DFT results

Task: estimate the hybrid DFT (HSE06) result for Ga₄CuAs₃Se₂ in I4̄m2, No. 119.
Answer: calculated band gap 0.96 eV